Simulation summary

| Crystal | Space group | Case | Method | Remark | E_min of H ions to transfer Ed (any surviving defect) [eV] | E_min of He ions to transfer Ed (any surviving defect) [eV] | E_min of B ions to transfer Ed (any surviving defect) [eV] | E_min of F ions to transfer Ed (any surviving defect) [eV] | E_min of Ar ions to transfer Ed (any surviving defect) [eV] | E_min of As ions to transfer Ed (any surviving defect) [eV] |
|---|---|---|---|---|---|---|---|---|---|---|
| tungsten diselenide | - | recoiling W atom, 2H polytype, bonded to 6 Se, 150-atom cell at 0 K, at r2SCAN+rVV10's lattice, kicked along [-0.32 1 -0.68 -0.47], 16° from pointing at a bonded neighbour, on a line that passes 0.7 Å from the Se atom 2.4 Å ahead | r2SCAN molecular dynamics | not checked against measurements; the damage lies in a narrow window, as a stronger kick left none; from the kinematics of one head-on collision with a free atom | 1310 | 340 | 135 | 83.6 | 48.4 | 34.5 |
| cubic magnesium oxide | No. 225 | recoiling Mg atom, bonded to 6 O, 184-atom cell at 0 K, kicked along [-1 0.09 0.76], 37° from pointing at a bonded neighbour, on a line that passes 0.5 Å from the Mg atom 2.9 Å ahead | r2SCAN molecular dynamics | this method missed its lab check in oxides; the damage is inferred, as a replacement chain ran right across the periodic cell; from the kinematics of one head-on collision with a free atom | 463 | 146 | 83.1 | 71.9 | 75.3 | 95.7 |
| disilicon dinitride oxide | - | recoiling O atom, sinoite structure, axes c < b < a, bonded to 2 Si, 200-atom cell at 0 K, kicked along [-0.18 0.26 1], 61° from pointing at a bonded neighbour, on a line that passes 1.3 Å from the N atom 2.5 Å ahead | r2SCAN molecular dynamics | this method missed its lab check in oxides; from the kinematics of one head-on collision with a free atom | 80.7 | 28.1 | 18.7 | 18.1 | 22.0 | 31.0 |
| InGaAs2 | - | recoiling In atom, CuAu-ordered zinc blende structure, bonded to 4 As, 144-atom cell at 0 K, kicked about 3° off [-1-1-1], 67° from pointing at a bonded neighbour, on a line that passes 2.1 Å from the As atom 4.3 Å ahead | r2SCAN molecular dynamics | not checked against measurements; may be off, as a trajectory didn't conserve energy well; from the kinematics of one head-on collision with a free atom | 252 | 66.7 | 27.6 | 17.8 | 11.3 | 9.09 |